Computed values

DFT-PBE predicts that monoclinic GeSi2N4 (Pm, no. 6) (remark: doubtful: it includes the strain energy of another functional's geometry) has a ΔHf of -0.77 eV atom⁻¹.
AM05 gives tetragonal TiWRu2 (P4/mmm, no. 123) (remark: doubtful: it includes the strain energy of another functional's geometry) a ΔHf of -0.26 eV atom⁻¹.
revPBE+D3 predicts that monoclinic MgCd3Zn3O7 (Cm, no. 8) (remark: doubtful: it includes the strain energy of another functional's geometry) has a ΔHf of -1.52 eV atom⁻¹.
DFT-PBEsol gives monoclinic Hf3CN2 (C2/m, no. 12) a ΔHf of -1.71 eV atom⁻¹.
MACE-MPA-0 (machine-learned potential) gives monoclinic Zr2N2O (C2/m, no. 12) a ΔHf of -2.09 eV atom⁻¹.
RPBE gives trigonal TiCo6Ge3Si3 (P3m1, no. 156) (remark: doubtful: it includes the strain energy of another functional's geometry) a ΔHf of -0.36 eV atom⁻¹.
MACE-MPA-0 (machine-learned potential) predicts that rhombohedral PdPt3 (R-3m, no. 166) has a ΔHf of -0.02 eV atom⁻¹.
DFT-PBE predicts that tetragonal Hf2TaTiO8 (P-4m2, no. 115) has a ΔHf of -3.08 eV atom⁻¹.
DFT-r2SCAN gives hexagonal Ta4VN5 (P-6m2, no. 187) a ΔHf of -1.32 eV atom⁻¹.
PET-OMAD-S (machine-learned potential) predicts that orthorhombic InGaAsP (Pmm2, no. 25) has a ΔHf of -0.25 eV atom⁻¹.
DFT-PBEsol predicts that monoclinic Sn3GeO4 (Cm, no. 8) (remark: doubtful: it includes the strain energy of another functional's geometry) has a ΔHf of -1.16 eV atom⁻¹.
In experiments on Cu2In (P63/mmc), the formation enthalpy is -24 kJ/mol (η). DFT-PBE predicts that eta-Cu2In (P63/mmc, no. 194) has a ΔHf of 0.08 eV atom⁻¹.